According to optPBE-vdW, a substitutional N impurity at the O site in Cs4RhO4 (space group I4/m, #87) (substituted fraction x = 1/16) (remark: not the ground state) has a total spin moment per cell of 9 μB and a maximum spin magnetic moment on a single atom of 1.556 μB.

At the DFT-r2SCAN level, a substitutional Br impurity at the Fe site in LiLa2FeO6 (space group R-3, #148) (substituted fraction x = 1/4) (remark: not the ground state) shows a total spin moment per cell of 9 μB and a maximum spin magnetic moment on a single atom of 2.460 μB.

At the r2SCAN+D3(BJ) level, a neutral vacant S site (site 2 of 9) in Hf3Zr2S9Se (space group P3m1, #156) (calculated in a cell of 45 atoms) shows a total spin moment per cell of 1.953 μB and a maximum spin magnetic moment on a single atom of 0.307 μB.

According to r2SCAN+rVV10, a substitutional Co impurity at the Pt site in TiMnPtAl (space group F-43m, #216) (substituted fraction x = 1/8) has a total spin moment per cell of 5 μB and a maximum spin magnetic moment on a single atom of 4.058 μB.

According to BEEF-vdW, a substitutional Se impurity at the Zn site in wolframite-type zinc molybdate (substituted fraction x = 1/4) (remark: doubtful: the run may have ended in a false, metastable or unconverged electronic or spin state) has a total spin moment per cell of 0.026 μB.

At the r2SCAN+D3(BJ)-ATM level, a neutral At vacancy in La2Cl5At (space group Pm) (32-atom cell) shows a total spin moment per cell of 1 μB and a maximum spin magnetic moment on a single atom of 0.188 μB.

At the r2SCAN+rVV10 level, a substitutional Bi impurity at the Po site in PoO2 (polonium dioxide) (space group Fm-3m, #225) (substituted fraction x = 1/16) shows a total spin moment per cell of 1 μB and a maximum spin magnetic moment on a single atom of 0.159 μB.

According to DFT-PBEsol, a substitutional Au impurity at the Zn site in sanmartinite (zinc tungstate) (substituted fraction x = 1/4) (remark: doubtful) has a total spin moment per cell of 0.168 μB and a maximum spin magnetic moment on a single atom of 0.074 μB.

According to MS-PBEl, a substitutional Pt impurity at the B site in low-pressure magnesium boron nitride (substituted fraction x = 1/6) has a total spin moment per cell of 1 μB and a maximum spin magnetic moment on a single atom of 0.392 μB.

At the r2SCAN+D3(BJ)-ATM level, a neutral vacant Zn site (site 2 of 5) in MgZn5S5Te (space group P3m1, #156) (calculated in a cell of 48 atoms) (remark: doubtful) shows a total spin moment per cell of 0.222 μB and a maximum spin magnetic moment on a single atom of 0.095 μB.

According to PBEsol+D3(BJ), a substitutional Cd impurity at the Al site (4-fold site) in CaAl2SiO6 (space group Cc, #9) (substituted fraction x = 1/8) has a total spin moment per cell of 1 μB and a maximum spin magnetic moment on a single atom of 0.525 μB.

According to DFT-PBEsol, a substitutional Al impurity at the Ge site in GeSiO4 (space group I-4, #82) (substituted fraction x = 1/5) has a total spin moment per cell of 1 μB and a maximum spin magnetic moment on a single atom of 0.136 μB.

At the r2SCAN+D3(BJ) level, a neutral vacant Cu site in FrCuCl3 (space group C2/c, #15) (calculated in a cell of 30 atoms) shows a total spin moment per cell of 7 μB and a maximum spin magnetic moment on a single atom of 0.805 μB.

According to DFT-PBEsol, a substitutional Sb impurity at the Ge site in double perovskite MgLa2GeO6 (substituted fraction x = 1/7) has a total spin moment per cell of 1 μB and a maximum spin magnetic moment on a single atom of 0.203 μB.

According to DFT-PBEsol, a substitutional Cd impurity at the In site (next to 4 As) in In3Ga4P3As4 (space group R3m, #160) (substituted fraction x = 1/9) (remark: doubtful: it relaxed to a cell whose proportions differ from the given one's by over 8%) has a total spin moment per cell of 0.247 μB and a maximum spin magnetic moment on a single atom of 0.024 μB.

At the MS1 level, hexagonal Gd2O3 (space group P-3m1) shows a total spin moment per cell of 84 μB and a maximum spin magnetic moment on a single atom of 6.822 μB.